DFT results

With r2SCAN, we obtain for SrCu2Ga5 (space group Immm) a mean Bader charge (Sr) of 1.37 e, a mean Bader charge (Cu) of -0.49 e and a mean Bader charge (Ga) of -0.08 e.
Calculations on GeNi$_{2}$Zn (space group Fm$\bar{3}$m) with r2SCAN yield a unscreened plasma energy of free electrons of 6.96 eV, a lowest plasmon of 19.20 eV, a sunlight absorbed by an opaque piece of 41 %, a daylight through a 10 nm film of 34 % and a mean interband ε2 from 800 to 2500 nm of 3.9.